Simulation summary

CuSe2 in Pnnm; r2SCAN; second-largest principal plasma energy ħω_p as a fraction of the largest: 0.91; solar absorptance of a flat surface: 51 %; −ε′/ε″ (1064 nm): 0.99; reflectance at 1064 nm: 67 %; reflectivity difference ΔR between polarisations at λ = 1064 nm: 16 points
CaYAlGe2 in Pnma; PBEsol; density: 4.76 g cm⁻³; energy relative to competing phases: 27 meV/atom; density of states at the Fermi level: 0.26 per eV per atom